DFT results

compound & space group & theory & result \\
\hline
BeRb3Cl5 & #140 & DFT-HSE06 & calculated minimum direct band gap 6.72 eV; calculated energy gap including spin-orbit interaction 6.61 eV \\
Sc4YS6 & #63 & DFT-r2SCAN & average Bader charge of Y 2.01 e; average Bader charge of Sc 1.70 e; average Bader charge of S -1.47 e \\
KBr2F & #123 & r²SCAN+rVV10 & first-neighbor distance r(Br–Br) 2.35 Å; closest Br–F contact distance 2.48 Å; closest K–F contact distance 2.69 Å \\
Zr2ULi2Se6 & #12 & DFT-r2SCAN & absolute value of the spin moment μS at the U site (SOC included) 2.25 μ_B; absolute value of the spin moment μS at the Zr site (SOC included) 0.28 μ_B \\
CuPtLa & #187 & DFT-r2SCAN & ε2^inter(3 eV) 14; ε2^inter(5 eV) 6.9 \\
IrRhZr2Ge2 & #26 & DFT-r2SCAN & DOS(EF) (with SOC) 0.60 per eV per atom \\
FeTa3N & #63 & DFT-r2SCAN & mean Bader basin volume V_Bader of Ta 14.5 Å3; mean Bader basin volume V_Bader of Fe 15.4 Å3; mean Bader basin volume V_Bader of N 10.0 Å3 \\
Ca2ZnB2O6 & #12 & r²SCAN shifted to the HSE06 gap & long-wavelength index of refraction 1.76; high-frequency dielectric constant 3.08; refractive index at 589 nm 1.77; birefringence in the long-wavelength limit 0.061; birefringence Δn at 589 nm 0.063; Abbe no. 62 \\
Er2DySmN4 & #10 & DFT-r2SCAN & ΔE(VB1–VB2) 0.00 eV \\
AuSc3 & #62 & DFT-r2SCAN & reflectivity (450 nm) 46 %; reflectivity (550 nm) 48 %; reflectivity (633 nm) 54 %; reflectivity (650 nm) 56 % \\
MoNiPd & Imm2 & DFT-r2SCAN & Mo 4d partial density of states at the Fermi level per eV per Mo atom 0.94; Ni 3d partial density of states at the Fermi level per eV per Ni atom 0.56; Pd 4d partial density of states at the Fermi level per eV per Pd atom 0.29 \\
Ag4IrMg5 & #123 & DFT-r2SCAN & 5d orbital population per Ir atom (occupied states) 8.7; occupied Ir 5d band centre relative to EF -2.15 eV; 4d orbital population per Ag atom (occupied states) 9.9; occupied Ag 4d band centre relative to EF -5.37 eV \\